{"formula": "Zr2NiGa3", "sg": "Cm", "xc": "r2SCAN", "Zr 4d projected DOS at the Fermi level (states/eV per Zr atom)": 0.80, "Ni 3d projected DOS at the Fermi level (states/eV per Ni atom)": 0.54, "Ga 4s projected DOS at the Fermi level (states/eV per Ga atom)": 0.013, "Ga 4p projected DOS at the Fermi level (states/eV per Ga atom)": 0.16}
{"formula": "In3Sb", "sg": "P6_3/mmc", "xc": "r2SCAN+rVV10", "In 5s projected DOS at the Fermi level (states/eV per In atom)": 0.088, "In 5p projected DOS at the Fermi level (states/eV per In atom)": 0.16, "Sb 5s projected DOS at the Fermi level (states/eV per Sb atom)": 0.045, "Sb 5p projected DOS at the Fermi level (states/eV per Sb atom)": 0.31}
{"formula": "Hf4SiN3", "sg": "P63/mmc", "xc": "r2SCAN", "Hf 5d projected DOS at the Fermi level (states/eV per Hf atom)": 0.49, "Si 3p projected DOS at the Fermi level (states/eV per Si atom)": 0.37, "N 2p projected DOS at the Fermi level (states/eV per N atom)": 0.11}
{"formula": "La4Zn2N", "sg": "C2/m", "xc": "r2SCAN", "La 5d projected DOS at the Fermi level (states/eV per La atom)": 0.93, "La 4f projected DOS at the Fermi level (states/eV per La atom)": 0.084, "Zn 3d projected DOS at the Fermi level (states/eV per Zn atom)": 0.010, "N 2p projected DOS at the Fermi level (states/eV per N atom)": 0.090}
{"formula": "Zr4InAl", "sg": "C2/m", "xc": "r2SCAN", "Zr 4d projected DOS at the Fermi level (states/eV per Zr atom)": 0.64, "In 5s projected DOS at the Fermi level (states/eV per In atom)": 0.018, "In 5p projected DOS at the Fermi level (states/eV per In atom)": 0.24, "Al 3p projected DOS at the Fermi level (states/eV per Al atom)": 0.30}
{"formula": "Ca2Pd6Sb", "sg": "C2/m", "xc": "r2SCAN", "Ca 3d projected DOS at the Fermi level (states/eV per Ca atom)": 0.20, "Pd 4d projected DOS at the Fermi level (states/eV per Pd atom)": 0.30, "Sb 5s projected DOS at the Fermi level (states/eV per Sb atom)": 0.084, "Sb 5p projected DOS at the Fermi level (states/eV per Sb atom)": 0.69}
{"formula": "EuSiTeO6", "sg": "P312", "xc": "r2SCAN", "Eu 5d projected DOS at the Fermi level (states/eV per Eu atom)": 0.003, "Eu 4f projected DOS at the Fermi level (states/eV per Eu atom)": 3.34, "Si 3p projected DOS at the Fermi level (states/eV per Si atom)": 0.001, "Te 5s projected DOS at the Fermi level (states/eV per Te atom)": 0.044, "Te 5p projected DOS at the Fermi level (states/eV per Te atom)": 0.002, "O 2p projected DOS at the Fermi level (states/eV per O atom)": 0.016}
{"formula": "Sc12Co6Bi", "sg": "Im-3", "xc": "r2SCAN", "Sc 3d projected DOS at the Fermi level (states/eV per Sc atom)": 0.31, "Co 3d projected DOS at the Fermi level (states/eV per Co atom)": 0.31, "Bi 6s projected DOS at the Fermi level (states/eV per Bi atom)": 0.008, "Bi 6p projected DOS at the Fermi level (states/eV per Bi atom)": 0.090}
{"formula": "CaPd3P2", "sg": "C2/m", "xc": "r2SCAN", "Ca 3d projected DOS at the Fermi level (states/eV per Ca atom)": 0.18, "Pd 4d projected DOS at the Fermi level (states/eV per Pd atom)": 0.32, "P 3p projected DOS at the Fermi level (states/eV per P atom)": 0.45}
{"formula": "Pd4CuAgAu2", "sg": "P4/mmm", "xc": "r2SCAN", "Pd 4d projected DOS at the Fermi level (states/eV per Pd atom)": 0.59, "Cu 3d projected DOS at the Fermi level (states/eV per Cu atom)": 0.16, "Ag 4d projected DOS at the Fermi level (states/eV per Ag atom)": 0.074, "Au 5d projected DOS at the Fermi level (states/eV per Au atom)": 0.17}
{"formula": "Sr2Ag4Al3", "sg": "Fmmm", "xc": "r2SCAN", "Sr 4d projected DOS at the Fermi level (states/eV per Sr atom)": 0.63, "Ag 4d projected DOS at the Fermi level (states/eV per Ag atom)": 0.048, "Al 3p projected DOS at the Fermi level (states/eV per Al atom)": 0.45}
{"formula": "Mg4NiPt5", "sg": "P4/mmm", "xc": "r2SCAN", "Ni 3d projected DOS at the Fermi level (states/eV per Ni atom)": 1.75, "Pt 5d projected DOS at the Fermi level (states/eV per Pt atom)": 0.28}
{"formula": "UNiGa5", "sg": "P4/mmm", "xc": "r2SCAN", "U 6d projected DOS at the Fermi level (states/eV per U atom)": 0.39, "U 5f projected DOS at the Fermi level (states/eV per U atom)": 1.33, "Ni 3d projected DOS at the Fermi level (states/eV per Ni atom)": 0.41, "Ga 4s projected DOS at the Fermi level (states/eV per Ga atom)": 0.031, "Ga 4p projected DOS at the Fermi level (states/eV per Ga atom)": 0.19}
{"formula": "Ta2P", "sg": "Pnnm", "xc": "r2SCAN", "Ta 5d projected DOS at the Fermi level (states/eV per Ta atom)": 0.50, "P 3p projected DOS at the Fermi level (states/eV per P atom)": 0.075}
{"formula": "Sr4Mg3Ag", "sg": "P4/mmm", "xc": "r2SCAN", "Sr 4d projected DOS at the Fermi level (states/eV per Sr atom)": 1.01, "Ag 4d projected DOS at the Fermi level (states/eV per Ag atom)": 0.026}
{"formula": "Ni7AsP2", "sg": "I4/mmm", "xc": "r2SCAN", "Ni 3d projected DOS at the Fermi level (states/eV per Ni atom)": 0.78, "As 4s projected DOS at the Fermi level (states/eV per As atom)": 0.11, "As 4p projected DOS at the Fermi level (states/eV per As atom)": 0.38, "P 3p projected DOS at the Fermi level (states/eV per P atom)": 0.39}
{"formula": "LaHfGe", "sg": "I4/mmm", "xc": "r2SCAN", "La 5d projected DOS at the Fermi level (states/eV per La atom)": 0.51, "La 4f projected DOS at the Fermi level (states/eV per La atom)": 0.049, "Hf 5d projected DOS at the Fermi level (states/eV per Hf atom)": 0.78, "Ge 4s projected DOS at the Fermi level (states/eV per Ge atom)": 0.006, "Ge 4p projected DOS at the Fermi level (states/eV per Ge atom)": 0.12}
{"formula": "Er5Tl3", "sg": "I4/mcm", "xc": "r2SCAN", "Er 5d projected DOS at the Fermi level (states/eV per Er atom)": 0.53, "Tl 6s projected DOS at the Fermi level (states/eV per Tl atom)": 0.011, "Tl 6p projected DOS at the Fermi level (states/eV per Tl atom)": 0.18}
{"formula": "B2 GdCd", "xc": "r2SCAN", "Gd 5d projected DOS at the Fermi level (states/eV per Gd atom)": 0.81, "Gd 4f projected DOS at the Fermi level (states/eV per Gd atom)": 0.042, "Cd 4d projected DOS at the Fermi level (states/eV per Cd atom)": 0.009}
{"formula": "Ca2LaRhPt2Pb3", "sg": "Amm2", "xc": "r2SCAN", "Pb 6p projected DOS at the Fermi level (states/eV per Pb atom)": 0.77}
{"formula": "Hf8C4N", "sg": "R-3m", "xc": "r2SCAN", "Hf 5d projected DOS at the Fermi level (states/eV per Hf atom)": 0.48, "C 2p projected DOS at the Fermi level (states/eV per C atom)": 0.070, "N 2p projected DOS at the Fermi level (states/eV per N atom)": 0.041}
{"formula": "L12 TiPt3", "xc": "r2SCAN", "Ti 3d projected DOS at the Fermi level (states/eV per Ti atom)": 0.48, "Pt 5d projected DOS at the Fermi level (states/eV per Pt atom)": 0.15}
{"formula": "V2MoPt8", "sg": "C2/m", "xc": "r2SCAN", "V 3d projected DOS at the Fermi level (states/eV per V atom)": 1.28, "Mo 4d projected DOS at the Fermi level (states/eV per Mo atom)": 0.96, "Pt 5d projected DOS at the Fermi level (states/eV per Pt atom)": 0.44}
{"formula": "Ca3In4Sn", "sg": "Cmcm", "xc": "r2SCAN", "Ca 3d projected DOS at the Fermi level (states/eV per Ca atom)": 0.36, "In 5s projected DOS at the Fermi level (states/eV per In atom)": 0.075, "In 5p projected DOS at the Fermi level (states/eV per In atom)": 0.24, "Sn 5s projected DOS at the Fermi level (states/eV per Sn atom)": 0.024, "Sn 5p projected DOS at the Fermi level (states/eV per Sn atom)": 0.25}